DFT results

We ran DFT-r2SCAN on the (121) surface of TaNb4Fe4Ge4 in #87 and found that its surface energy is 2.09 J/m².
We ran DFT-r2SCAN on the (10-1) surface of VCrMn4Co6B6 in #6 and found that its surface energy is 3.22 J/m².
We ran r²SCAN+rVV10 on the (101) surface of Be2SiC2 in #115 (remark: may be polar) and found that its surface energy is 2.44 J/m².
We ran r²SCAN+rVV10 on the (10-13) surface of arsenic tritelluride in #185 and found that its surface energy is 0.31 J/m².
We ran DFT-r2SCAN on the (10-17) surface of Na5PI2 in #166 (remark: may be polar) and found that its surface energy is 0.27 J/m².
We ran DFT-r2SCAN on the (100) surface of Nb2N3 in Pnma and found that its surface energy is 1.54 J/m².
When the (001) surface of AcFeNiGe2 in #119 is calculated with DFT-r2SCAN, the surface energy is 1.16 J/m².
We ran DFT-r2SCAN on the (111) surface of NbV4CrAu2 in #115 and found that its surface energy is 2.34 J/m².
When the (100) surface of β-lithium gallate is calculated with DFT-r2SCAN, the surface energy is 1.49 J/m².
We ran DFT-r2SCAN on the (0001) surface of Hf3TaFe8 in #156 and found that its surface energy is 2.67 J/m².
We ran r²SCAN+rVV10 on the (01-12) surface of Rb3TlAt4 in #166 and found that its surface energy is 0.23 J/m².
We ran DFT-r2SCAN on the (100) surface of LiCdZnInTe4 in #82 and found that its surface energy is 0.48 J/m².
We ran DFT-r2SCAN on the (010) surface of Na2Se2O7 in P-1 and found that its surface energy is 0.17 J/m².
We ran DFT-r2SCAN on the (10-11) surface of HfW4C5 in #160 and found that its surface energy is 3.42 J/m².
When the (011) surface of Ti2MnNiGe2 in #31 is calculated with r²SCAN+rVV10, the surface energy is 2.20 J/m².
We ran r²SCAN+rVV10 on the (001) surface of Cr2Se2IBr in Imm2 and found that its surface energy is 0.38 J/m².
We ran DFT-r2SCAN on the (01-12) surface of Sr3As2 in R-3c and found that its surface energy is 0.51 J/m².
When the (021) surface of Nb5V2N8 in #63 is calculated with DFT-r2SCAN, the surface energy is 2.11 J/m².
When the (001) surface of Ba4Mn3O10 in #64 is calculated with DFT-r2SCAN, the surface energy is 0.88 J/m².
We ran DFT-PBEsol on the (101) surface of chromium disilicide in #139 (NM calculation) and found that its surface energy is 2.57 J/m².
When the (10-13) surface of VN in P63/mmc is calculated with DFT-r2SCAN, the surface energy is 2.73 J/m².
When the (110) surface of CuBS2 in I-42d is calculated with DFT-r2SCAN, the surface energy is 0.36 J/m².
We ran DFT-r2SCAN on the (001) surface of cobalt orthosilicate in #70 and found that its surface energy is 0.75 J/m².
We ran DFT-r2SCAN on the (110) surface of TiTa3N4 in #221 (remark: perhaps lowered by a distortion) and found that its surface energy is 1.83 J/m².